Calculated properties

r2SCAN+rVV10 gives MoO2Cl2 adsorbed on a full inhibitor layer of trichloro(propyl)silane (bound by Si(nPr)Cl3 + H* → SiC3H7Cl2* + HCl; 2.7 per nm²) on a-Al₂O₃ with a surface OH coverage of 7.2 per nm² (slab cell with a surface area of 1.11 nm²) (remark: one patch of a glass that a learned potential made; the slab has a lower form) a minimum O(molecule)–H(surface) distance of 1.90 Å, a h(Mo) of the precursor above the uppermost heavy atom of the unperturbed layer of -2.2 Å and a Bader net charge of the adsorbate of -0.02 e.